DFT results

gaseous SnMe3(NiPr2)⁻ (doublet, anion of: (diisopropylamido)trimethyltin) was studied in ωB97X-D3(BJ) (remark: the ion is at best metastable), where its minimum Sn–C distance between central atom and ligand equals 2.190 angstrom, its maximum Sn–C distance (central atom to ligand) equals 2.296 angstrom, its d(Sn–N) equals 2.269 angstrom, its smallest C–Sn–C valence angle equals 94 degrees, its max. bond angle C-Sn-C equals 100 degrees and its minimum C-Sn-N angle equals 91 degrees.